{"compound": "ordered GaAs0.2Sb0.8", "space_group": "#82", "method": "SevenNet-0+D3(BJ) (machine-learned potential)", "cell volume per atom [Å^3/atom]": 27.4}
{"compound": "Ta2MoRu8Ni intermetallic", "space_group": "#156", "method": "PET-OMat-S (machine-learned potential)", "enthalpy of formation [eV atom⁻¹]": 0.09}
{"compound": "AlTaN2O", "space_group": "#99", "system": "10 GPa", "method": "MACE-MPA-0 (machine-learned potential)", "remark": "doubtful: it relaxed to a cell whose proportions differ from the given one's by over 8%", "C44 [GPa]": 56.86, "polycrystalline Poisson's ratio ν (Hill average)": 0.304, "isotropic aggregate VP [km/s]": 6.875, "transverse sound velocity vt of the polycrystalline aggregate [km/s]": 3.651, "elastic-constant Debye temperature TD [K]": 523.5}
{"compound": "W3Nb3Pt2 intermetallic", "space_group": "#25", "method": "r2SCAN+SOC", "cell volume per atom [Å^3/atom]": 16.4}
{"compound": "WMoGeSi3", "space_group": "#99", "method": "optB88-vdW", "density of states N(E) averaged over approximately EF ± 0.2 eV [states/eV per atom]": 0.114}
{"compound": "WNi7 intermetallic", "space_group": "#225", "system": "+2.4% [111] uniaxial strain", "method": "OFR2", "remark": "doubtful", "largest single-site spin moment (m_max) [Bohr magnetons]": 0.755}
{"compound": "tin telluride SnTe", "space_group": "#62", "system": "+1.6% (100) biaxial strain", "method": "HSE", "computed lowest direct bandgap [eV]": 0.999, "measured": "unstrained SnTe (Fm-3m): band gap 0.18 eV"}
{"compound": "C6H4F4Br2P2", "space_group": "#2", "method": "r2SCAN+D3(BJ)", "CBM effective mass [mₑ]": 2.63}